Computed values

r²SCAN predicts that the (121) surface plane of orthorhombic ScBiS3 (space group Pnma, No. 62) has a surface energy of 0.60 J/m2.
r²SCAN+rVV10 predicts that the (012) surface plane of orthorhombic Cs2Te (space group Pnma, No. 62) has a surface energy of 0.29 J/m2.
r²SCAN predicts that the (10-2) surface of MnFeSi2 (space group P21) has a surface energy of 1.91 J/m2.
r²SCAN predicts that the (101) surface of CsBa2GeO4F (space group I4/mcm) has a surface energy of 0.61 J/m2.
r²SCAN predicts that the (102) surface of HgBeTe2 (space group I-42d) has a surface energy of 0.26 J/m2.
r²SCAN predicts that the (010) surface plane of orthorhombic CoAsO4 (space group Cmmm, No. 65) (NSP calculation) has a surface energy of 0.94 J/m2.
Experimentally, the (110) surface of ZnSe (F-43m) has a surface energy of 0.6 J/m² ((110) face, fracture energy, fracture experiments). r²SCAN+rVV10 gives the (110) surface of zinc-blende ZnSe (space group F-43m) a surface energy of 0.56 J/m2.
r²SCAN gives the (111) surface plane of cubic Ru2NbEr (space group Fm-3m, No. 225) a surface energy of 2.36 J/m2.